Simulation summary

1. vanadium(III) nitride (P-6m2), beryllium diffusion by exchange with a vacancy, substitutional on the N site, paired with a N vacancy, chemical potentials limited by the elemental phases or spontaneous vacancy formation, competing compounds neglected: DFT-r2SCAN (remark: this method missed its lab check; a structure wasn't relaxed in its final electronic state; diffusion in real samples may be far faster) activation energy of diffusion with equilibrium vacancies (V-rich) 3.17 eV, activation energy of diffusion with equilibrium vacancies (N-rich) 5.87 eV
2. aqueous [CeBr(H2O)8]³⁺, tricapped trigonal prismatic, singlet: B3LYP-D4/C-PCM with no outer waters highest harmonic wavenumber 3820 cm-1
3. CdS:Cl (wurtzite, P6₃mc) with Cl replacing 1.39% of the S atoms (2.8×10²⁰ cm⁻³), periodic doping, neutral charge state, lattice vectors held at pristine r2SCAN+rVV10 values, SOC off: LAK on r2SCAN geometries (remark: not checked against measurements) Fermi level above the conduction band edge (undoped host with as many electrons in rigid bands) 0.625 eV, density of states at the Fermi level (undoped host with as many electrons in rigid bands) 8.5e+20 per eV per cm³
4. the reaction CH3OH* → CH3O* + H* on Ir(211) precovered with 1.6 (Cp) per nm², 1.82 nm² cell: r2SCAN+rVV10//rev-vdW-DF2 (remark: the same calculation in rev-vdW-DF2 missed its lab check on clean surfaces' barriers; the clean surface's cell may differ in width) energy of the transition state less that on the clean surface, both relative to the gas 0.08 eV
5. tantalum disilicide (P6_222), interstitial phosphorus diffusion, along the migration path, P displaces a host Si atom and occupies its site: RPBE on rescaled r2SCAN geometries (remark: not checked against measurements) migration barrier for diffusion along [001] (without zero-point energy) 0.63 eV, migration barrier for diffusion along [001] (with zero-point energy from r2SCAN) 0.61 eV
6. Cu(hfac)(cod) adsorbed on Al-terminated θ-CuAl2(001) precovered with 13.7 H per nm², 1.83 nm² cell, cod: 1,5-cyclooctadiene, hfac: hexafluoroacetylacetonate: rev-vdW-DF2 (remark: this method missed its lab check on clean surfaces; the surface itself rearranges; the layer rearranges into a higher form than its reference, and a lower one may exist; an adsorbed state may be short-lived; it may split as it lands; may include a further rebuilding of the surface) adsorption energy (negative if bound) -3.09 eV
7. [Sn(C2H7NO)(OH)(H2O)]⁺(aq), distorted seesaw, singlet, ligand bound by 1 alcohol OH and 1 amine N, protonated at coordinated alcohol O; ligand, in any protonation state: ethanolamine: B3LYP-D4/C-PCM with no outer waters highest harmonic wavenumber 3821 cm-1
8. amorphous Ga-Zn oxide (Ga:Zn = 1:1), Zn atom (neighbours O at 1.91, 2.07, 2.21 and 2.24 Å; H at 1.68 Å; nearest metal Zn at 2.64 Å; 1.68 Å from the defect) at interstitial H (charge -1; as H on metal; nearest metals Zn at 1.7 Å, Zn at 1.7 Å, Ga at 2.6 Å, Ga at 3.0 Å and Zn at 3.4 Å): HSE06 ΔSCF on r2SCAN geometries (remark: not checked against measurements; a learned potential made the glass; the structure isn't a minimum in HSE06; usually not the lowest form at this charge; without the cell's charged background, about 0.2 eV higher per unit of positive charge) core-level Zn 2p binding-energy shift (relative to its element's mean in the defect-free film) 0.14 eV
9. amorphous In-Ga oxide (In:Ga = 1:5), Ga atom (bonded to 5 O at 1.84 to 2.18 Å), defect-free, quenched sample 8: HSE06 on r2SCAN geometries (remark: such values missed their lab check; a learned potential made the glass; the sign means little, as η is near 1) quadrupole coupling C_Q of ⁷¹Ga -17.5 MHz
10. a-InZnO (In:Zn = 1:5), O atom (bonded to 4 Zn; 1.67 Å from the defect) at interstitial H (charge +1; as a hydroxyl; nearest metals Zn at 2.3 Å, Zn at 2.4 Å, Zn at 2.5 Å, Zn at 2.5 Å and Zn at 2.8 Å): DFT-r2SCAN (remark: not checked against measurements; a learned potential made the glass; without the cell's charged background, about 0.2 eV higher per unit of positive charge; with the core hole its sign may differ) initial-state O 1s binding-energy shift (relative to its element's mean in the defect-free film) 0.25 eV, initial-state O 1s binding-energy shift (relative to the same atom without the defect) 0.27 eV
11. GaAlAs2 (P-4m2) with Si on 3.12% of the As sites (6.8×10²⁰ cm⁻³), ordered alloy, periodic array of neutral dopants, at the undoped r2SCAN lattice, no spin-orbit coupling: HSE06 on r2SCAN geometries (remark: this method missed its lab check) calculated change in the band gap (undoped host with as many holes in jellium) -0.014 eV, rise of the absorption edge (undoped host with as many holes in jellium) 0.247 eV, optical effective mass (undoped host with as many holes in jellium) 0.468 m_e, unscreened plasma energy (undoped host with as many holes in jellium) 1.42 eV
12. iridium monosilicide (Pnma), interstitial sulfur diffusion, along the migration path, S displaces a host Si atom and occupies its site: r2SCAN+rVV10 on rescaled r2SCAN geometries (remark: not checked against measurements) migration barrier for diffusion in three dimensions (without zero-point energy) 1.88 eV, migration barrier for diffusion in three dimensions (with zero-point energy from r2SCAN) 1.84 eV